Computed values

At the r²SCAN+U level, monoclinic BaO8P2V (space group C2/m, No. 12) shows a lowest optical vibration at Γ of 77 cm⁻¹. According to r²SCAN+rVV10, Na5O2(OH) (space group Cmc21) has a lowest optical vibration at Γ of 40 cm⁻¹ and a highest vibration at Γ, with the longitudinal shift of 3621 cm⁻¹.